Relaxed structures from a DFT study of S on P's site at the P core of the 90° Shockley partial in InP (F-43m)

They can include metastable forms and reference structures, such as a clean host or a free molecule. Learned potentials proposed many of the starting structures, and made any amorphous part.

The defect in the dipole's cell (In288P287S, net moment 1 μB), relaxed in r2SCAN:
576
Lattice="20.4103 -20.5032 0.021 22.9027 20.5032 -0.0398 0 0 16.707" pbc="T T T"
P 11.414 -10.675 0.017
In 21.087 -9.825 0.004
In 28.273 -9.823 0.001
P 21.132 -7.266 0.006
P 28.3 -7.268 0.015
In 8.951 -6.367 0.012
In 23.539 -6.401 0.009
In 30.693 -6.429 0.037
P 30.79 -3.869 0.014
P 37.692 -3.934 -0.012
P 8.851 -3.812 0.012
P 23.688 -3.844 0.003
In 18.926 -2.988 0.003
In 26.088 -2.959 0.002
P 19.352 -0.455 -0.002
In 8.182 0.406 0.033
P 36.875 2.937 -0.018
P 22.069 2.988 -0.002
P 29.36 2.967 -0.011
In 17.375 3.896 0
In 24.487 3.862 0
P 31.878 6.339 0.029
P 17.442 6.44 0.007
P 24.599 6.418 -0.001
In 34.298 7.242 -0.016
In 19.833 7.278 -0.001
In 27.019 7.266 0.003
P 12.645 9.799 -0.016
P 19.844 9.83 0.002
P 27.053 9.827 -0.007
In 15.044 10.622 0.03
In 22.239 10.692 -0.011
In 29.474 10.682 0.002
P 22.185 13.25 -0.022
P 29.441 13.245 -0.02
In 17.396 14.023 -0.01
In 24.59 14.104 -0.027
P 3.533 -0.44 0.061
In 31.844 3.75 0.097
P 15.009 13.171 0.081
In 14.539 0.594 0.199
In 33.188 -3.069 0.265
P 33.924 -0.603 0.853
In 12.05 0.597 1.465
P 35.991 -0.63 1.72
P 12.752 -3.719 1.929
In 12.672 -6.298 2.028
P 30.004 -0.481 2.016
In 40.864 0.451 2.03
P 11.421 3.041 2.014
In 6.752 3.895 2.031
In 13.783 3.943 2.049
In 9.062 7.279 2.033
P 20.84 16.639 2.045
In 23.227 17.509 2.041
P 22.851 20.056 2.04
P 17.624 -17.506 2.079
In 20.034 -16.647 2.088
P 19.911 -14.093 2.089
P 27.079 -14.06 2.068
In 15.025 -13.268 2.092
In 22.317 -13.241 2.09
P 15.033 -10.688 2.09
P 22.284 -10.684 2.089
P 29.447 -10.681 2.082
In 31.856 -9.901 2.091
In 10.214 -9.765 2.11
In 17.46 -9.826 2.094
In 24.682 -9.821 2.093
P 31.845 -7.362 2.096
P 17.514 -7.259 2.101
P 24.719 -7.266 2.093
P 10.231 -7.178 2.099
In 19.939 -6.407 2.097
In 27.115 -6.417 2.097
P 27.228 -3.862 2.084
P 5.222 -3.816 2.1
P 20.094 -3.848 2.104
In 36.511 -3.137 2.087
In 22.517 -2.97 2.092
In 29.619 -3.018 2.099
In 7.645 -2.914 2.138
In 15.279 -2.929 2.063
P 15.899 -0.441 2.121
P 22.889 -0.428 2.093
In 4.783 0.43 2.127
In 18.271 0.422 2.115
In 25.311 0.454 2.051
P 4.388 2.977 2.067
P 18.505 2.978 2.089
P 25.694 2.995 2.086
In 35.536 3.718 2.066
In 28.151 3.832 2.091
In 20.897 3.85 2.093
P 35.503 6.316 2.061
P 21.005 6.408 2.09
P 28.236 6.399 2.091
P 13.837 6.479 2.082
In 30.675 7.232 2.121
In 16.245 7.258 2.094
In 23.406 7.278 2.089
P 16.246 9.804 2.112
P 23.437 9.838 2.081
P 30.706 9.816 2.089
In 18.637 10.658 2.091
In 25.848 10.698 2.08
P 18.589 13.21 2.087
P 25.813 13.259 2.066
In 20.975 14.084 2.069
In 28.229 14.127 2.071
In 34.227 -6.538 2.212
P 33.025 2.876 2.236
P 7.236 -0.375 2.251
P 34.164 -4.002 2.383
In 32.325 0.408 2.605
P 12.314 -0.418 3.855
P 39.575 -0.437 4.039
In 37.097 0.43 3.956
In 11.643 -2.884 4.088
In 1.14 0.434 4.146
In 28.823 0.426 4.067
P 14.917 2.975 4.124
P 36.85 2.971 4.132
P 7.871 3.106 4.141
In 39.288 3.84 4.119
In 10.262 3.938 4.113
P 10.254 6.481 4.122
P 24.438 16.647 4.135
In 19.642 17.527 4.119
P 21.226 -17.519 4.175
In 23.626 -16.661 4.18
P 16.275 -14.104 4.174
P 23.504 -14.106 4.179
In 25.898 -13.253 4.174
In 18.695 -13.247 4.176
P 11.419 -10.68 4.19
P 18.675 -10.687 4.177
P 25.851 -10.7 4.178
In 28.247 -9.874 4.174
In 13.832 -9.768 4.169
In 21.088 -9.831 4.178
P 21.139 -7.273 4.179
P 28.247 -7.332 4.181
P 13.86 -7.183 4.15
In 30.657 -6.591 4.188
In 16.31 -6.365 4.185
In 23.542 -6.402 4.178
In 9.03 -6.237 4.19
P 30.638 -4.069 4.167
P 37.707 -3.906 4.184
P 16.43 -3.802 4.196
P 23.689 -3.847 4.178
P 9.065 -3.631 4.196
In 3.939 -2.991 4.179
In 18.898 -2.968 4.189
In 26.091 -2.98 4.172
P 3.541 -0.448 4.171
P 26.433 -0.435 4.158
In 14.709 0.401 4.197
In 21.758 0.439 4.211
P 29.351 2.947 4.197
P 22.08 2.988 4.18
In 17.308 3.826 4.168
In 24.497 3.862 4.174
P 31.877 6.349 4.234
P 17.407 6.385 4.181
P 24.613 6.424 4.174
In 19.802 7.246 4.176
In 34.306 7.236 4.156
In 12.651 7.287 4.171
In 27.033 7.284 4.175
P 12.64 9.828 4.176
P 19.829 9.802 4.175
P 27.079 9.853 4.166
In 15.051 10.609 4.206
In 22.224 10.675 4.169
In 29.503 10.731 4.169
P 22.177 13.233 4.157
P 29.51 13.313 4.153
In 17.397 14.042 4.178
In 24.579 14.093 4.152
P 19.337 -0.435 4.253
In 31.846 3.769 4.319
P 15.029 13.149 4.251
In 8.358 0.588 4.381
In 32.926 -3.121 4.461
P 32.25 -0.637 5.098
In 10.841 0.589 5.655
P 30.189 -0.628 5.971
P 36.147 -0.501 6.098
In 40.824 0.434 6.133
In 29.587 -3.117 6.241
P 11.427 3.039 6.178
In 13.816 3.859 6.227
P 13.83 6.418 6.245
P 35.557 6.406 6.246
In 9.063 7.274 6.223
P 25.803 13.243 6.24
In 20.975 14.093 6.241
In 28.219 14.104 6.236
P 20.834 16.652 6.214
In 23.223 17.523 6.219
P 22.853 20.073 6.186
P 17.599 -17.517 6.251
In 20.018 -16.661 6.261
P 19.901 -14.103 6.267
P 27.079 -14.066 6.276
In 22.309 -13.251 6.268
In 15.072 -13.22 6.263
P 15.053 -10.654 6.254
P 22.276 -10.692 6.269
P 29.448 -10.681 6.264
In 31.851 -9.88 6.29
In 10.217 -9.766 6.277
In 17.48 -9.812 6.264
In 24.673 -9.829 6.262
P 17.532 -7.253 6.259
P 24.707 -7.274 6.269
P 31.846 -7.338 6.298
P 10.231 -7.18 6.275
In 19.955 -6.402 6.267
In 27.106 -6.445 6.267
In 12.671 -6.299 6.263
P 27.196 -3.893 6.275
P 5.201 -3.846 6.258
P 20.114 -3.848 6.266
P 12.74 -3.716 6.27
In 22.538 -2.974 6.273
In 36.513 -3.048 6.253
In 7.612 -2.922 6.262
In 15.245 -2.912 6.305
P 6.991 -0.434 6.314
P 22.949 -0.436 6.281
In 4.623 0.424 6.295
In 18.104 0.432 6.325
In 25.356 0.461 6.275
P 4.378 2.983 6.256
P 18.479 2.976 6.263
P 25.688 3.004 6.27
In 20.884 3.841 6.262
In 35.64 3.846 6.264
In 6.752 3.886 6.258
In 28.13 3.85 6.261
P 20.997 6.401 6.264
P 28.232 6.412 6.269
In 16.229 7.238 6.27
In 23.401 7.269 6.26
In 30.663 7.266 6.299
P 16.244 9.786 6.29
P 23.433 9.829 6.257
P 30.701 9.84 6.265
In 18.636 10.644 6.262
In 25.845 10.684 6.253
P 18.596 13.196 6.255
In 34.24 -6.536 6.352
P 34.197 -3.994 6.448
P 15.646 -0.374 6.424
P 33.221 2.941 6.41
In 33.865 0.466 6.756
P 10.571 -0.435 8.03
In 37.371 0.404 8.142
In 29.14 0.424 8.238
In 25.891 -13.202 8.348
In 13.843 -9.798 8.35
In 28.273 -9.822 8.347
P 13.895 -7.228 8.327
P 37.693 -3.936 8.333
P 16.486 -3.84 8.349
In 11.268 -2.903 8.26
P 39.755 -0.454 8.265
P 26.649 -0.43 8.288
In 1.109 0.428 8.35
In 21.765 0.442 8.348
P 36.879 2.935 8.332
P 7.929 2.983 8.324
P 29.395 2.968 8.326
P 14.997 3.109 8.34
In 10.289 3.895 8.278
In 39.292 3.854 8.314
P 10.251 6.445 8.306
In 12.651 7.253 8.332
In 34.307 7.253 8.339
P 12.643 9.8 8.348
P 27.054 9.826 8.347
In 22.237 10.694 8.344
P 29.441 13.246 8.334
P 22.184 13.252 8.332
In 17.399 14.021 8.338
In 24.589 14.106 8.328
P 24.454 16.662 8.309
In 19.639 17.493 8.31
P 21.215 -17.521 8.352
In 23.612 -16.658 8.359
P 16.28 -14.09 8.356
P 23.508 -14.098 8.357
In 18.701 -13.236 8.358
P 11.417 -10.667 8.371
P 18.676 -10.675 8.358
P 25.87 -10.651 8.352
In 21.091 -9.821 8.358
P 21.141 -7.26 8.361
P 28.302 -7.265 8.356
In 8.951 -6.367 8.366
In 16.335 -6.394 8.352
In 23.549 -6.395 8.36
In 30.698 -6.434 8.368
P 30.798 -3.869 8.37
P 8.85 -3.811 8.366
P 23.712 -3.834 8.367
In 3.964 -2.978 8.355
In 18.932 -2.985 8.358
In 26.119 -2.955 8.364
P 19.361 -0.451 8.354
P 3.533 -0.44 8.417
In 8.182 0.406 8.388
P 22.07 2.99 8.353
In 17.373 3.9 8.355
In 24.487 3.866 8.355
P 17.44 6.443 8.36
P 24.599 6.421 8.354
P 31.884 6.36 8.382
In 19.831 7.282 8.353
In 27.021 7.264 8.359
P 19.842 9.833 8.355
In 15.046 10.61 8.377
In 29.473 10.683 8.357
P 15.016 13.157 8.417
In 31.873 3.78 8.451
In 33.204 -3.076 8.592
In 14.534 0.597 8.555
P 33.966 -0.619 9.164
In 12.047 0.597 9.821
P 36.016 -0.64 10.058
P 12.752 -3.718 10.282
P 17.622 -17.506 10.434
In 20.033 -16.646 10.443
P 19.912 -14.092 10.444
P 27.08 -14.055 10.422
In 15.031 -13.263 10.446
In 22.319 -13.239 10.444
P 15.038 -10.684 10.444
P 22.288 -10.68 10.444
P 29.445 -10.672 10.435
In 17.465 -9.821 10.448
In 24.686 -9.817 10.445
P 24.726 -7.26 10.448
In 27.123 -6.418 10.436
In 12.672 -6.297 10.382
In 36.519 -3.148 10.436
In 22.529 -2.962 10.446
In 29.614 -2.976 10.403
In 15.278 -2.927 10.414
P 30.093 -0.471 10.418
P 22.951 -0.423 10.428
In 25.397 0.449 10.375
In 40.851 0.449 10.381
P 4.389 2.979 10.422
P 11.419 3.042 10.37
P 18.504 2.982 10.442
P 25.71 2.995 10.429
In 35.545 3.727 10.418
In 28.169 3.817 10.444
In 6.752 3.899 10.385
In 13.782 3.943 10.405
In 20.896 3.854 10.445
P 35.511 6.323 10.414
P 21.004 6.411 10.443
P 28.245 6.387 10.438
P 13.837 6.479 10.439
In 9.062 7.284 10.387
In 16.245 7.258 10.45
In 23.405 7.28 10.443
P 23.437 9.84 10.435
P 30.707 9.818 10.444
In 18.638 10.658 10.445
In 25.848 10.698 10.434
P 18.588 13.211 10.438
P 25.812 13.26 10.421
In 20.974 14.086 10.423
In 28.229 14.127 10.426
P 20.836 16.641 10.401
In 23.224 17.512 10.396
P 22.843 20.058 10.393
In 31.852 -9.89 10.45
In 10.215 -9.764 10.465
P 17.52 -7.255 10.455
P 31.844 -7.336 10.45
P 10.232 -7.177 10.453
In 19.946 -6.402 10.451
P 27.251 -3.859 10.467
P 5.221 -3.816 10.455
P 20.105 -3.842 10.458
In 7.645 -2.914 10.492
P 15.899 -0.44 10.473
In 4.782 0.432 10.482
In 18.271 0.425 10.466
In 30.679 7.235 10.48
P 16.247 9.803 10.466
In 34.249 -6.577 10.555
P 7.235 -0.375 10.606
P 33.045 2.893 10.578
P 34.169 -4.047 10.697
In 32.474 0.401 10.963
P 12.314 -0.418 12.21
In 37.082 0.422 12.32
In 11.642 -2.884 12.441
P 39.566 -0.437 12.394
P 21.228 -17.516 12.529
In 23.628 -16.656 12.534
P 16.274 -14.107 12.528
P 23.509 -14.099 12.532
In 18.695 -13.247 12.53
In 25.904 -13.241 12.528
P 11.421 -10.682 12.544
P 18.677 -10.686 12.531
P 25.861 -10.684 12.532
In 28.257 -9.856 12.529
In 13.833 -9.768 12.523
In 21.091 -9.829 12.532
P 21.144 -7.27 12.533
P 28.251 -7.297 12.54
P 13.86 -7.183 12.503
In 16.31 -6.365 12.537
In 23.547 -6.397 12.534
In 9.03 -6.237 12.544
S 30.68 -4.012 12.549
P 37.698 -3.908 12.544
P 16.43 -3.801 12.546
P 23.696 -3.841 12.533
In 3.938 -2.989 12.533
In 18.896 -2.965 12.537
In 26.093 -2.959 12.542
P 3.537 -0.446 12.524
P 26.466 -0.425 12.512
In 1.134 0.436 12.499
In 14.709 0.4 12.55
In 21.779 0.439 12.538
In 28.878 0.412 12.497
P 14.919 2.974 12.477
P 22.085 2.988 12.526
P 36.844 2.965 12.489
P 7.871 3.108 12.495
In 17.309 3.828 12.522
In 39.283 3.835 12.476
In 10.262 3.941 12.467
In 24.505 3.856 12.522
P 17.408 6.387 12.537
P 24.616 6.419 12.523
P 10.254 6.485 12.476
In 19.803 7.247 12.53
In 34.307 7.233 12.51
In 12.65 7.291 12.525
In 27.037 7.279 12.522
P 12.64 9.834 12.53
P 19.829 9.804 12.529
P 27.08 9.849 12.516
In 22.224 10.676 12.523
In 29.503 10.73 12.524
P 22.175 13.234 12.511
P 29.51 13.312 12.507
In 17.402 14.041 12.532
In 24.577 14.094 12.506
P 24.436 16.649 12.488
In 19.634 17.527 12.475
In 30.666 -6.614 12.554
P 9.064 -3.631 12.55
P 19.352 -0.434 12.593
P 29.36 2.947 12.554
P 31.881 6.342 12.588
In 15.056 10.603 12.565
P 15.035 13.143 12.61
In 8.358 0.59 12.734
In 31.855 3.757 12.673
In 33.083 -3.032 12.762
P 32.35 -0.657 13.326
In 10.842 0.59 14.008
P 30.193 -0.541 14.458
P 36.176 -0.505 14.487
In 40.815 0.432 14.49
P 11.428 3.04 14.531
P 22.847 20.074 14.54
P 17.597 -17.518 14.607
In 20.016 -16.661 14.614
P 19.901 -14.103 14.621
P 27.081 -14.061 14.629
In 15.066 -13.227 14.616
In 22.31 -13.249 14.621
P 15.05 -10.66 14.607
P 22.279 -10.689 14.623
P 29.449 -10.672 14.619
In 31.851 -9.868 14.641
In 10.216 -9.769 14.63
In 17.476 -9.816 14.616
In 24.676 -9.824 14.619
P 17.528 -7.256 14.611
P 24.711 -7.268 14.625
P 10.231 -7.182 14.629
In 19.951 -6.405 14.619
In 27.11 -6.437 14.643
In 12.67 -6.301 14.616
P 20.103 -3.85 14.614
P 27.225 -3.885 14.62
P 5.201 -3.846 14.611
P 12.74 -3.717 14.623
In 36.507 -3.053 14.621
In 22.523 -2.974 14.62
In 7.612 -2.921 14.615
P 22.933 -0.437 14.622
In 4.623 0.426 14.646
In 25.337 0.461 14.619
P 4.38 2.985 14.608
P 18.482 2.975 14.614
P 25.689 3.003 14.62
In 20.888 3.838 14.611
In 35.622 3.83 14.621
In 6.753 3.89 14.611
In 13.818 3.858 14.579
In 28.134 3.854 14.619
P 13.833 6.417 14.595
P 21 6.399 14.616
P 28.231 6.415 14.619
P 35.552 6.394 14.6
In 16.23 7.239 14.627
In 9.064 7.28 14.577
In 23.404 7.265 14.61
P 23.434 9.825 14.608
P 30.702 9.834 14.618
In 18.637 10.645 14.618
In 25.846 10.681 14.604
P 18.595 13.197 14.613
P 25.803 13.241 14.591
In 20.974 14.094 14.596
In 28.218 14.104 14.589
P 20.83 16.653 14.567
In 23.22 17.524 14.572
P 31.851 -7.314 14.663
In 34.255 -6.53 14.711
In 29.571 -2.978 14.68
In 15.245 -2.913 14.657
P 6.99 -0.433 14.667
In 18.111 0.43 14.668
In 30.665 7.258 14.654
P 16.244 9.789 14.651
P 34.178 -3.994 14.812
P 15.651 -0.376 14.774
P 33.209 2.908 14.768
In 33.862 0.419 15.077
P 10.571 -0.435 16.383
In 37.375 0.409 16.527
In 11.269 -2.904 16.613
P 39.758 -0.454 16.632
In 28.984 0.424 16.57
In 10.289 3.895 16.63
P 21.215 -17.521 16.704
In 23.612 -16.658 16.712
P 16.277 -14.091 16.709
P 23.508 -14.098 16.71
In 18.698 -13.238 16.711
In 25.891 -13.202 16.702
P 18.672 -10.678 16.71
P 25.87 -10.652 16.708
In 13.839 -9.804 16.702
P 13.892 -7.233 16.68
In 16.332 -6.397 16.705
P 16.481 -3.844 16.702
In 3.964 -2.978 16.707
P 26.516 -0.43 16.687
In 1.11 0.427 16.701
In 21.753 0.441 16.694
P 7.93 2.983 16.676
P 14.998 3.108 16.692
In 39.288 3.854 16.669
P 10.252 6.445 16.657
In 12.652 7.252 16.68
P 24.455 16.661 16.659
In 19.639 17.494 16.666
